{"compound": "(0001)-oriented rhombohedral Ti2W3 surface", "space_group": "R-3m, #166", "system": "13.7 Å thin film", "method": "r2SCAN meta-GGA", "surface energy σ [J/m^2]": 2.81}
{"compound": "(11-20)-oriented hexagonal MnCuGa surface", "space_group": "P-6m2, #187", "system": "6.1 Å thin film", "method": "HSEsol", "remark": "doubtful: it includes the strain energy of another functional's geometry", "surface energy σ [J/m^2]": 1.38}
{"compound": "AgF", "space_group": "P63/mmc", "system": "(10-10) surface, 10.6 Å film", "method": "HSE06 hybrid DFT", "remark": "doubtful: it includes the strain energy of another functional's geometry", "surface energy σ [J/m^2]": 0.29}
{"compound": "(100)-oriented tetragonal Zr2AuAg surface", "space_group": "I4/mmm, #139", "system": "4.2 Å thin film", "method": "EAM (force field)", "surface energy σ [J/m^2]": 1.36}
{"compound": "Mg2ScZn", "space_group": "P4mm", "system": "(110) surface, 4.4 Å film", "method": "HSEsol", "remark": "doubtful: it includes the strain energy of another functional's geometry", "surface energy σ [J/m^2]": 0.99}
{"compound": "(100)-oriented orthorhombic Ag2H2F5 surface", "space_group": "Immm, #71", "system": "5.3 Å thin film", "method": "r2SCAN meta-GGA", "surface energy σ [J/m^2]": 0.40}
{"compound": "InAl3P2As2", "space_group": "R3m", "system": "(11-20) surface, 4.0 Å film", "method": "r2SCAN+SOC", "remark": "doubtful: it includes the strain energy of another functional's geometry", "surface energy σ [J/m^2]": 0.67}
{"compound": "Y3AgAl3Ge2", "space_group": "P-62m", "system": "(10-10) surface, 18.1 Å film", "method": "HSE06 hybrid DFT", "remark": "doubtful: it includes the strain energy of another functional's geometry", "surface energy σ [J/m^2]": 1.12}
{"compound": "SrPt2As2", "space_group": "P21/c", "system": "(010) surface, 6.7 Å film", "method": "mBEEF", "remark": "doubtful: it includes the strain energy of another functional's geometry", "surface energy σ [J/m^2]": 0.73}
{"compound": "(110)-oriented tetragonal Ba5Mg surface", "space_group": "P4/mmm, #123", "system": "12.3 Å thin film", "method": "HSE06 hybrid DFT", "remark": "doubtful: it includes the strain energy of another functional's geometry", "surface energy σ [J/m^2]": 0.31}
{"compound": "GaBiO4", "space_group": "Cmmm", "system": "(100) surface, 9.9 Å film", "method": "PBEsol+D3", "remark": "doubtful: it includes the strain energy of another functional's geometry", "surface energy σ [J/m^2]": 1.65}
{"compound": "Li4SSe", "space_group": "P4/mmm", "system": "(101) surface, 16.7 Å film", "method": "DFT (PBEsol)", "surface energy σ [J/m^2]": 0.35}
{"compound": "(001)-oriented orthorhombic Rb2TlBr3 surface", "space_group": "Immm, #71", "system": "7.2 Å thin film", "method": "DFT (PBEsol)", "surface energy σ [J/m^2]": 0.21}
{"compound": "(010)-oriented orthorhombic Ca3Zn4 surface", "space_group": "Immm, #71", "system": "6.6 Å thin film", "method": "r2SCAN+rVV10", "surface energy σ [J/m^2]": 0.98}
{"compound": "(110)-oriented orthorhombic TaPt2 surface", "space_group": "Immm, #71", "system": "11.4 Å thin film", "method": "r2SCAN meta-GGA", "surface energy σ [J/m^2]": 1.90}
{"compound": "KOsF6", "space_group": "R-3", "system": "(11-20) surface, 11.3 Å film", "method": "optB86b-vdW", "remark": "doubtful: it includes the strain energy of another functional's geometry", "surface energy σ [J/m^2]": 0.22}